Simulation summary

When a neutral Sb-on-As antisite (SbAs) (site 6 of 6) in Ga5Al2As6Sb (Cm) (supercell of 42 atoms) is calculated with DFT (PBEsol) (remark: doubtful: it relaxed to a cell whose proportions differ from the given one's by over 8%), the theoretical gap between the highest occupied and lowest unoccupied levels is 0.000 eV.

When Se at the P position (SeP) (site 1 of 2) in Al4P2AsSb (I-4) (sublattice concentration 1/8) is calculated with DD-RSH-CAM, the theoretical gap between the highest occupied and lowest unoccupied levels is 0.000 eV.

When Mg2Zn6S2Te5I (Cm) (intermediate pair configuration) is calculated with HISS, the theoretical gap between the highest occupied and lowest unoccupied levels is 1.956 eV.

When a neutral N vacancy (site 1 of 2) in In3NP2 (Cm) (36-atom cell) is calculated with DFT (PBEsol), the theoretical gap between the highest occupied and lowest unoccupied levels is 0.000 eV.

When a neutral Na-on-Pd antisite in NaLuPd6O8 (Pm-3) (32-atom cell) is calculated with mBEEF, the theoretical gap between the highest occupied and lowest unoccupied levels is 0.000 eV.

When SbBrCl3 (P1) is calculated with RS-DDH, the theoretical gap between the highest occupied and lowest unoccupied levels is 3.381 eV.

We ran optB88-vdW on Ge at the Pb position (GePb) in alpha-lead dioxide (Pbcn) (sublattice concentration 1/8) and found that its theoretical gap between the highest occupied and lowest unoccupied levels is 0.000 eV.

We ran DFT (PBEsol) on Ge substituting for Ga (site 1 of 3) in In3Ga3P5As (Pm) (1 in 6) and found that its theoretical gap between the highest occupied and lowest unoccupied levels is 0.000 eV.

When Ge at the Ga position (GeGa) in chalcopyrite copper gallium sulfide (sublattice concentration 1/8) is calculated with DD-RSH-CAM, the theoretical gap between the highest occupied and lowest unoccupied levels is 0.000 eV.

We ran hybrid DFT (HSE06) on Mn substituting for Cr in NaCaCrH6 (F-43m) (1 in 4) and found that its theoretical gap between the highest occupied and lowest unoccupied levels is 2.326 eV, its total spin magnetic moment of the cell is 11 μ_B and its largest on-site spin moment is 2.913 μ_B.

We ran AM05 on Si12Ge11S (P3m1) and found that its theoretical gap between the highest occupied and lowest unoccupied levels is 0.000 eV.

When S at the F position (SF) in KFeFCl2 (P4/mmm) (sublattice concentration 1/6) is calculated with hybrid DFT (HSE06), the theoretical gap between the highest occupied and lowest unoccupied levels is 1.714 eV, the total spin magnetic moment of the cell is 1 μ_B and the largest on-site spin moment is 3.795 μ_B.

When As at the Se position (AsSe) (site 3 of 6) in Ge8SSe6Te (P1) (sublattice concentration 1/12) is calculated with hybrid DFT (HSE06) (remark: doubtful: it relaxed to a cell whose proportions differ from the given one's by over 8%), the theoretical gap between the highest occupied and lowest unoccupied levels is 0.000 eV.

When a neutral In vacancy (site 2 of 2) in In3Ga2N5 (Imm2) (30-atom cell) is calculated with DFT (PBEsol), the theoretical gap between the highest occupied and lowest unoccupied levels is 0.000 eV.

When vanadium at the Ta position in a sheet of tantalum ditelluride (sublattice concentration 1/12) is calculated with hybrid DFT (HSE06), the theoretical gap between the highest occupied and lowest unoccupied levels is 0.179 eV, the total spin magnetic moment of the cell is 11.95 μ_B and the largest on-site spin moment is 2.207 μ_B.

We ran HSE06+D3(BJ) on Cu at the Ni position (CuNi) in CdI2-type nickel dioxide (sublattice concentration 1/9) and found that its theoretical gap between the highest occupied and lowest unoccupied levels is 0.000 eV, its total spin magnetic moment of the cell is 1 μ_B and its largest on-site spin moment is 0.685 μ_B.